According to HSE, a Pd$_{\mathrm{Hf}}$ center in m-HfO$_2$ (net spin 0 μB at charge 0 and 1 μB at charge -1) (remark: such values missed their lab check) has an emission width at 0 K (electron capture at charge 0) of 0.60 eV.
According to GGA-PBEsol, TiO$_2$ (anatase, 8 f.u. cell, 2 Ce in place of Ti) (one quasi-random cell, stress-free, space group P-1, the ideal anatase cell's axes a ≤ b) (remark: not checked against measurements; the anatase cell is partly reconstructed) has a lattice constant a of 3.722 Å, a lattice constant b of 3.838 Å, a lattice constant c of 10.595 Å, a volume per formula unit of 37.18 Å³ and a largest deviation of a cell angle from 90° of 10.3 degrees.
At the PBE0-D3(BJ)/SMD//B3LYP-D4 level, the wet-etch step in which aqueous F⁻ breaks the Ge-O bond of the GeO$_2$ cluster model Ge(OH)F$_2$-OGe(OH)$_3$ (3 further explicit waters, etchant at 1 mol/L, associative path) (remark: this method missed its lab check) shows a Gibbs energy barrier at 25 °C (largest rise from the reactants or any minimum reached first) of 25.7 kJ/mol and a log10 of the Eyring rate per bond in s⁻¹ (25 °C, 1 mol/L of etchant) of 8.3.
At the r2SCAN+rVV10 level, HfO$_2$:(Lu,Ta) in the polar Pca2₁ phase, on 12.5% and 12.5% of cation sites respectively (stress-free, one quasi-random Hf24Lu4Ta4O64 cell, uniform polarization reversal through the tetragonal structure) shows a mean travel of the anions relative to the cations of 0.573 Å and an effective charge of an anion over its travel of -1.96 e.